DFT results

| formula | system | theory | remark | minimum-energy charge state q [e] |
|---|---|---|---|---|
| amorphous silicon oxycarbide with 9% C and without H, containing one interstitial Ge atom | EF = (E_VBM + E_CBM)/2 | HSE06 on r2SCAN geometries | not checked against measurements; the glass is a bond-switching model; no lower charge was tried | 0.00 |